formula & symmetry & case & method & remark & result \\
\hline
In$_8$CdPt & C222 & - & DFT (PBEsol) & - & average DOS within approximately ±0.2 eV of the Fermi level 0.441 states/eV per atom \\
Th$_3$Si$_2$ & P4/mbm & - & DFT (r2SCAN) & - & average DOS within approximately ±0.2 eV of the Fermi level 0.793 states/eV per atom \\
WPCl & P-6m2 & at 2 GPa & PBE+D3(BJ) & - & average DOS within approximately ±0.2 eV of the Fermi level 0.631 states/eV per atom \\
Ni$_3$CoHf$_2$Si$_4$ & C222 & -2.25% biaxial strain in the (100) plane & WC & - & average DOS within approximately ±0.2 eV of the Fermi level 0.590 states/eV per atom; spin polarisation near the Fermi level -1.92 %; largest single-site spin moment (m$_{max}$) 0.341 μ_B \\
Pt$_2$FeMn & P4/mmm & - & SCAN & not the ground state & average DOS within approximately ±0.2 eV of the Fermi level 0.571 states/eV per atom; Fermi-surface average of v$_F$ 5.272 10⁵ m/s; spin polarisation near the Fermi level -47.65 %; largest single-site spin moment (m$_{max}$) 4.042 μ_B \\
RuFeCr$_2$N & P4/mmm & +1% biaxial strain in the (110) plane & DFT (PBEsol) & - & average DOS within approximately ±0.2 eV of the Fermi level 1.208 states/eV per atom; elastic strain energy 3.957 meV/atom; mean in-plane stress σ$_∥$ (positive = tensile) 5.925 GPa \\
GePbCSn & P3m1 & - & PW91 & - & average DOS within approximately ±0.2 eV of the Fermi level 0.551 states/eV per atom; Fermi-surface average of v$_F$ 6.083 10⁵ m/s \\
MoWS$_6$ & P4mm & - & DFT (r2SCAN) & - & average DOS within approximately ±0.2 eV of the Fermi level 0.226 states/eV per atom \\
Ta$_2$HfC$_3$ & Immm & - & DFT (PBEsol) & - & average DOS within approximately ±0.2 eV of the Fermi level 0.276 states/eV per atom \\
InCd$_3$ & Immm & -1.6% uniaxial strain along [100] & PW91 & - & average DOS within approximately ±0.2 eV of the Fermi level 0.322 states/eV per atom; Fermi-surface average of v$_F$ 12.39 10⁵ m/s \\
B2 AgSc & Pm-3m & - & PBEsol+SOC & - & average DOS within approximately ±0.2 eV of the Fermi level 0.837 states/eV per atom; Fermi-surface average of v$_F$ 4.395 10⁵ m/s \\
WZrC & P3m1 & -0.75% biaxial strain in the (11-20) plane & DFT (PBEsol) & - & average DOS within approximately ±0.2 eV of the Fermi level 0.566 states/eV per atom; Fermi-surface average of v$_F$ 2.149 10⁵ m/s \\
α′-InAg$_3$ & Pm-3m & - & SCAN & doubtful & average DOS within approximately ±0.2 eV of the Fermi level 0.287 states/eV per atom \\
SnSSe & P6$_3$mc & at 1 GPa & rev-vdW-DF2 & - & average DOS within approximately ±0.2 eV of the Fermi level 0.402 states/eV per atom \\
CuAl & R-3m & -1.2% uniaxial strain along [0001] & DFT (PBEsol) & - & average DOS within approximately ±0.2 eV of the Fermi level 0.312 states/eV per atom; Fermi-surface average of v$_F$ 9.688 10⁵ m/s; elastic strain energy 1.311 meV/atom; applied uniaxial stress (σ > 0 for tension) -2.740 GPa \\
Ni$_2$PtCoSi$_4$ & Pm & - & PW91 & - & average DOS within approximately ±0.2 eV of the Fermi level 0.281 states/eV per atom \\
NiCoSi$_2$ & P4mm & - & DFT-LDA & - & average DOS within approximately ±0.2 eV of the Fermi level 0.456 states/eV per atom; Fermi-surface average of v$_F$ 3.443 10⁵ m/s \\
Ca2Y2CBi2 & P-6m2 & - & DFT (PBEsol) & doubtful & average DOS within approximately ±0.2 eV of the Fermi level 0.130 states/eV per atom \\
CoZrGe$_2$Si$_2$ & R3m & on the lattice of TiCoGe2Si2 & WC & - & average DOS within approximately ±0.2 eV of the Fermi level 0.279 states/eV per atom \\
AgAl3 & P4/mmm & -1% biaxial strain in the (001) plane & DFT (PBE) & - & average DOS within approximately ±0.2 eV of the Fermi level 0.356 states/eV per atom; mean in-plane stress σ$_∥$ (positive = tensile) -2.034 GPa \\
Ti$_2$Hf$_3$N$_5$ & Immm & - & PW91 & - & average DOS within approximately ±0.2 eV of the Fermi level 0.395 states/eV per atom \\
Al$_3$Ni$_2$ & P-3m1 & on the lattice of Pt2Al3 & DFT (PBE) & - & average DOS within approximately ±0.2 eV of the Fermi level 0.305 states/eV per atom; Drude ħω_p (rms average over x, y and z) 4.922 eV; ab-plane unscreened plasma frequency 5.230 eV; c-axis unscreened plasma energy 4.239 eV; ρ × λ (directional average) 14.96 10⁻¹⁶ Ω m²; in-plane ρ$_0$ × λ (⊥ c) 13.34 10⁻¹⁶ Ω m² \\
NbTa$_2$CN$_2$ & Pm & +2.25% uniaxial strain along [010], other dimensions held & DFT (r2SCAN) & - & average DOS within approximately ±0.2 eV of the Fermi level 0.214 states/eV per atom; elastic strain energy 11.80 meV/atom; applied uniaxial stress (σ > 0 for tension) 14.06 GPa \\
TiNiSb & F-43m & - & DFT (PBE) & - & average DOS within approximately ±0.2 eV of the Fermi level 1.127 states/eV per atom; Fermi-surface average of v$_F$ 2.392 10⁵ m/s; polycrystalline shear modulus in the Voigt-Reuss-Hill approximation 57.46 GPa; E$_{Hill}$ 149.5 GPa; single-crystal elastic constant C11 201.5 GPa; single-crystal elastic constant C12 87.16 GPa \\